Simulation summary

formula  case  theory  remark  result
Al in place of one Ti atom 1.0 Å below the Si-terminated C54-TiSi2(111) surface  axes a < b < c  RPBE on rescaled rev-vdW-DF2 geometries  the same calculation in rev-vdW-DF2 missed its lab check on pure metals; the clean surface is partly reconstructed  reaction energy ΔE for host + Al(s) → Al-substituted host + Ti(s) 1.80 eV; ΔE_seg (this site minus the equivalent site at 4.7 Å depth) -1.05 eV
Rh substituting for one Ni atom at a depth of 1.7 Å in Ni/Si-terminated NiSi(111)  indices refer to a cell with b < a < c  rev-vdW-DF2  this method missed its lab check on pure metals  substitution energy of Rh for Ni relative to solid Rh and ferromagnetic bulk Ni -0.48 eV; ΔE_seg (this site minus the equivalent site at 4.0 Å depth) -0.04 eV
Hf occupying a single Si vacancy 3.1 Å below the δ-Ni2Si(100) surface with Ni termination  indices refer to a cell with b < a < c  r2SCAN+rVV10 on rescaled rev-vdW-DF2 geometries  the same calculation in rev-vdW-DF2 missed its lab check on pure metals; the clean slab may be magnetic; metastable, as a structure with a displaced host atom lies lower  reaction energy ΔE for host + Hf(s) → Hf-substituted host + Si(s) 1.08 eV
C in place of one Ni atom 0.2 Å below the Al/Ni-terminated NiAl(110) surface  C relaxes off the site  rev-vdW-DF2  this method missed its lab check on pure metals  substitution energy E_sub with μ_C = E(CH4) − 2 E(H2) in the gas phase and μ_Ni from FM bulk Ni 3.59 eV; ΔE_seg (this site minus the equivalent site at 4.2 Å depth) -0.90 eV
Sn substituting for one W atom at a depth of 2.2 Å in W(110)  -  rev-vdW-DF2  this method missed its lab check on pure metals  substitutional energy of Sn at the W site (reference states: crystalline α-Sn and W) 1.96 eV; ΔE_seg (this site minus the equivalent site at 4.4 Å depth) 0.17 eV
Mo in place of one Ir atom 3.8 Å below the Ir(100) surface  -  rev-vdW-DF2  this method missed its lab check on pure metals; the real surface reconstructs, unlike this one  reaction energy ΔE for host + Mo(s) → Mo-substituted host + Ir(s) -0.98 eV
W at an Mo site in a-MoN  averaged over sites  r2SCAN  not checked against measurements; a learned potential made the glass  substitution energy relative to bulk W and bulk Mo 0.28 eV
substitutional S atom in the topmost atomic layer of the stepped Rh(211) surface  -  r2SCAN+rVV10 on rescaled rev-vdW-DF2 geometries  the same calculation in rev-vdW-DF2 missed its lab check on pure metals; the slab may have a lower magnetic state  ΔE for host + H2S(g) → host with S replacing one Rh + H2(g) + Rh(s) -1.98 eV
single Cu-for-Rh substitution 0.5 Å deep in Si-terminated RhSi(011) (MnP prototype)  indices refer to a cell with b < a < c  RPBE on rescaled rev-vdW-DF2 geometries  the same calculation in rev-vdW-DF2 missed its lab check on pure metals  reaction energy ΔE for host + Cu(s) → Cu-substituted host + Rh(s) 1.27 eV; ΔE_seg (this site minus the equivalent site at 3.3 Å depth) -0.20 eV
Br in place of one Si atom 2.5 Å below the Si-terminated tetragonal WSi2(112) surface  -  BEEF-vdW on rescaled rev-vdW-DF2 geometries  the same calculation in rev-vdW-DF2 missed its lab check on pure metals; metastable, as a structure with a displaced host atom lies lower  E_sub (Br from HBr(g) − ½H2(g), Si to Si(s)) 4.27 eV; ΔE_seg (this site minus the equivalent site at 4.4 Å depth) -0.14 eV
Al-terminated Al3Ta(110) slab with one Cl atom substituted for Al in its uppermost atomic plane  off-site relaxation of Cl  BEEF-vdW on rescaled rev-vdW-DF2 geometries  the same calculation in rev-vdW-DF2 missed its lab check on pure metals  E_sub (Cl from HCl(g) − ½H2(g), Al to Al(s)) -0.11 eV; ΔE_seg (this site minus the equivalent site at 5.3 Å depth) -4.11 eV
Al3Ti(110) slab with one Zn atom substituted at the Ti site 4.0 Å below its Al-terminated surface  -  BEEF-vdW on rescaled rev-vdW-DF2 geometries  the same calculation in rev-vdW-DF2 missed its lab check on pure metals  reaction energy ΔE for host + Zn(s) → Zn-substituted host + Ti(s) 1.76 eV
Ru in place of one Si atom in the top plane of the Mo/Si-terminated tetragonal MoSi2(110) surface  -  RPBE on rescaled rev-vdW-DF2 geometries  the same calculation in rev-vdW-DF2 missed its lab check on pure metals  reaction energy ΔE for host + Ru(s) → Ru-substituted host + Si(s) 0.11 eV; ΔE_seg (this site minus the equivalent site at 4.5 Å depth) -2.96 eV
Cu substituting for one Nb atom at a depth of 2.2 Å in Nb(110)  -  rev-vdW-DF2  this method missed its lab check on pure metals  reaction energy ΔE for host + Cu(s) → Cu-substituted host + Nb(s) 0.76 eV; ΔE_seg (this site minus the equivalent site at 4.6 Å depth) 0.38 eV
CoSi2(111) slab with one Rh atom substituted at the Co site 3.8 Å below its Si-terminated surface  -  BEEF-vdW on rescaled rev-vdW-DF2 geometries  the same calculation in rev-vdW-DF2 missed its lab check on pure metals; the thin clean slab is slightly more stable with its upper planes slid  substitution energy of Rh for Co relative to solid Rh and ferromagnetic bulk Co 0.05 eV
copper replacing one host atom in the outermost plane of the palladium (100) surface  -  r2SCAN+rVV10 on rescaled rev-vdW-DF2 geometries  the same calculation in rev-vdW-DF2 missed its lab check on pure metals  reaction energy ΔE for host + Cu(s) → Cu-substituted host + Pd(s) -0.12 eV; ΔE_seg (this site minus the equivalent site at 3.9 Å depth) 0.16 eV
NiSi2(111) slab with one Br atom substituted at the Ni site 3.8 Å below its Si-terminated surface  off-site relaxation of Br  BEEF-vdW on rescaled rev-vdW-DF2 geometries  the same calculation in rev-vdW-DF2 missed its lab check on pure metals  substitutional defect formation energy E_f (Br source: gaseous HBr − ½ H2, Ni sink: ferromagnetic solid Ni) 6.11 eV
Si-terminated NbSi2(10-12) surface with one Si atom at 0.4 Å depth replaced by Cl  off-site relaxation of Cl  rev-vdW-DF2  this method missed its lab check on pure metals  E_sub (Cl from HCl(g) − ½H2(g), Si to Si(s)) -1.12 eV; ΔE_seg (this site minus the equivalent site at 4.1 Å depth) -3.75 eV
F in place of one Mo atom 1.5 Å below the Si-terminated Mo3Si(110) surface  F relaxes off the site  r2SCAN+rVV10 on rescaled rev-vdW-DF2 geometries  the same calculation in rev-vdW-DF2 missed its lab check on pure metals; metastable, as the impurity lies lower away from the site  E_sub (F from HF(g) − ½H2(g), Mo to Mo(s)) 2.17 eV; ΔE_seg (this site minus the equivalent site at 4.1 Å depth) -1.31 eV
Ga substituting for one Ru atom at a depth of 3.0 Å in Ru(10-10)  -  r2SCAN+rVV10 on rescaled rev-vdW-DF2 geometries  the same calculation in rev-vdW-DF2 missed its lab check on pure metals  ΔE for host + GaH3(g) → host with Ga in place of one Ru + 3/2 H2(g) + Ru(s) -1.53 eV; ΔE_seg (this site minus the equivalent site at 4.6 Å depth) 0.11 eV
P in place of one Ti atom 0.4 Å below the Si/Ti-terminated TiSi(210) surface  axes b < c < a  RPBE on rescaled rev-vdW-DF2 geometries  the same calculation in rev-vdW-DF2 missed its lab check on pure metals  ΔE for host + PH3(g) → host with P in place of one Ti + 3/2 H2(g) + Ti(s) 1.93 eV; ΔE_seg (this site minus the equivalent site at 5.1 Å depth) -1.66 eV
boron replacing one host atom in the outermost plane of the molybdenum (100) surface  -  r2SCAN+rVV10 on rescaled rev-vdW-DF2 geometries  the same calculation in rev-vdW-DF2 missed its lab check on pure metals; run without spin, though it may be magnetic  ΔE for host + BH3(g) → host with B in place of one Mo + 3/2 H2(g) + Mo(s) -1.59 eV; ΔE_seg (this site minus the equivalent site at 4.6 Å depth) -3.04 eV
Ge substituting for one Al atom at a depth of 2.2 Å in Al/Rh-terminated RhAl(110)  -  r2SCAN+rVV10 on rescaled rev-vdW-DF2 geometries  the same calculation in rev-vdW-DF2 missed its lab check on pure metals  reaction energy ΔE for host + Ge(s) → Ge-substituted host + Al(s) 1.35 eV; ΔE_seg (this site minus the equivalent site at 4.3 Å depth) -0.30 eV
CuAl2(001) (θ phase, Al termination) with W on one top-plane Al site  -  r2SCAN+rVV10 on rescaled rev-vdW-DF2 geometries  the same calculation in rev-vdW-DF2 missed its lab check on pure metals  reaction energy ΔE for host + W(s) → W-substituted host + Al(s) 1.97 eV; ΔE_seg (this site minus the equivalent site at 4.7 Å depth) 0.78 eV